Computed values

Crystal & System & Functional & Remark & Result \\
\hline
amorphous Si₃N₄ film surface with NH₂ and NH site densities of 4.3 and 4.3 nm⁻², respectively & MoO2Cl2 adsorbed on a full inhibitor layer of HCOOH (bound by HCOOH + NH2* → CHO2* + NH3; 4.3 per nm²), less one molecule per cell,, lateral cell area 1.16 nm², under 10 Pa of gas & transition-state theory on rev-vdW-DF2//r²SCAN+rVV10 & not checked against measurements; one patch of a glass that a learned potential made; the slab has a lower form; with estimated vibrations & log10(θ) at adsorption-desorption equilibrium for the intact molecule, 400 °C, reactions ignored -6.0 \\
amorphous HfO2 with 6.7 OH per nm² & tetrakis(dimethylamido)titanium adsorbed, 1.19 nm² cell, gas at 10 Pa & transition-state theory on rev-vdW-DF2//r²SCAN+rVV10 & not checked against measurements; includes a rearrangement of the surface; one patch of a glass that a learned potential made & log10(θ) at adsorption-desorption equilibrium for the intact molecule, 250 °C, reactions ignored -5.9 \\
a-SiO₂ slab with 4.1 surface OH per nm² & trimethoxy(phenyl)silane adsorbed, lateral cell area 1.45 nm², under 10 Pa of gas & transition-state theory on r²SCAN+rVV10 & not checked against measurements; one patch of a glass that a learned potential made; the slab has a lower form & log10(θ) at adsorption-desorption equilibrium for the intact molecule, 250 °C, reactions ignored -2.8 \\
bare tungsten(110) & tetrakis(dimethylamido)hafnium adsorbed on a full inhibitor layer of hexanethiol (bound by HexSH → C6H13S* + ½ H2; 6.1 per nm²), lateral cell area 1.48 nm², under 10 Pa of gas & transition-state theory on optB88-vdW//r²SCAN+rVV10 & not checked against measurements; with estimated vibrations & log10(θ) at adsorption-desorption equilibrium for the intact molecule, 250 °C, reactions ignored -10.6 \\
bare molybdenum(110) & methanethiol adsorbed, lateral cell area 1.12 nm², under 10 Pa of gas & transition-state theory on rev-vdW-DF2//r²SCAN+rVV10 & this method missed its lab check on desorption & log10(θ) at adsorption-desorption equilibrium for the intact molecule, 250 °C, reactions ignored 0.0 \\
bare Cu(111) & tetrakis(dimethylamido)hafnium adsorbed on a full inhibitor layer of 3-hexyne (bound by hexyne → C6H9* + ½ H2; 2.7 per nm²), less one molecule per cell,, 1.48 nm² cell, gas at 10 Pa & transition-state theory on rev-vdW-DF2//r²SCAN+rVV10 & not checked against measurements; with estimated vibrations & log10(θ) at adsorption-desorption equilibrium for the intact molecule, 250 °C, reactions ignored -8.8 \\
bare ruthenium(0001) & MoO2Cl2 adsorbed on a full inhibitor layer of (dimethylamino)trimethylsilane (bound by SiMe3(NMe2) → SiC5H14N* + ½ H2; 1.9 per nm²), less one molecule per cell,, lateral cell area 1.57 nm², under 10 Pa of gas & transition-state theory on r²SCAN+rVV10 & not checked against measurements; with estimated vibrations & log10(θ) at adsorption-desorption equilibrium for the intact molecule, 400 °C, reactions ignored 0.0 \\
amorphous Al2O3 with 7.2 OH per nm² & WF6 adsorbed on a full inhibitor layer of bis(dimethylamino)dimethylsilane (bound by SiMe2(NMe2)2 + H* → SiC4H12N* + C2H7N; 1.8 per nm²), less one molecule per cell,, 1.11 nm² cell, gas at 10 Pa & transition-state theory on optB88-vdW//r²SCAN+rVV10 & not checked against measurements; one patch of a glass that a learned potential made; the slab has a lower form; with estimated vibrations & log10(θ) at adsorption-desorption equilibrium for the intact molecule, 400 °C, reactions ignored -7.2 \\
disordered RuO₂ layer on Ru(0001), with 3.8 OH per nm² (a model of ruthenium's native oxide) & HfCl4 adsorbed on a full inhibitor layer of acetylacetone (enol) (bound by Hacac + OH* → C5H7O2* + H2O; 2.5 per nm²), less one molecule per cell,, lateral cell area 1.57 nm², under 10 Pa of gas & transition-state theory on optB88-vdW//r²SCAN+rVV10 & not checked against measurements; its electronic state is in doubt; one patch of a glass that a learned potential made; with estimated vibrations & log10(θ) at adsorption-desorption equilibrium for the intact molecule, 250 °C, reactions ignored 0.0 \\
a-Ta₂O₅ slab with 4.7 surface OH per nm² & H2O adsorbed on a full inhibitor layer of butanethiol (bound by BuSH + OH* → C4H9S* + H2O; 3.1 per nm²), lateral cell area 1.27 nm², under 10 Pa of gas & transition-state theory on rev-vdW-DF2//r²SCAN+rVV10 & r2SCAN+rVV10 missed its lab check on layers' densities and losses; one patch of a glass that a learned potential made; the slab has a lower form & log10(θ) at adsorption-desorption equilibrium for the intact molecule, 250 °C, reactions ignored -5.4 \\
Si(100)-(2×1), with one H on each dimer atom & trimethoxy(propyl)silane adsorbed, 1.18 nm² cell, gas at 10 Pa & transition-state theory on r²SCAN+rVV10 & not checked against measurements & log10(θ) at adsorption-desorption equilibrium for the intact molecule, 250 °C, reactions ignored -10.0 \\
pristine (100) surface of TiN & (1-ethyl-1,4-cyclohexadiene)(ethylbenzene)ruthenium adsorbed on a full inhibitor layer of bis(dimethylamino)dimethylsilane (bound by SiMe2(NMe2)2 → SiC4H12N* + C2H6N*; 1.1 per nm²), less one molecule per cell,, lateral cell area 1.78 nm², under 10 Pa of gas & transition-state theory on optB88-vdW//r²SCAN+rVV10 & not checked against measurements; with estimated vibrations & log10(θ) at adsorption-desorption equilibrium for the intact molecule, 250 °C, reactions ignored -1.5 \\